With ωB97M-V/SMD//B3LYP-D4 with no outer waters, we obtain for aqueous [Co(CH4N2S)(H2O)5]²⁺ (octahedral, quartet, ligand bound by 1 S; ligand, in any protonation state: thiourea) a Wiberg bond order from Co to the ligand's S of 0.31, a lowest Wiberg bond order from Co to water of 0.14 and a highest Wiberg bond order from Co to water of 0.16.